DFT results

| Compound | Space group | Method | Remark | Energy of formation [eV per atom] |
|---|---|---|---|---|
| AgBi$_{3}$O$_{6}$ | P2/m | MACE-MPA-0 (machine-learned potential) | - | -1.10 |
| Na4TaNb3N8 | P-4 | SevenNet-l3i5 (machine-learned potential) | - | -0.82 |
| HfCrIr$_{6}$ | P4/mmm | hybrid DFT (HSE06) | doubtful: it includes the strain energy of another functional's geometry | -0.50 |
| Ta$_{8}$V | I4/mmm | SevenNet-l3i5 (machine-learned potential) | - | 0.02 |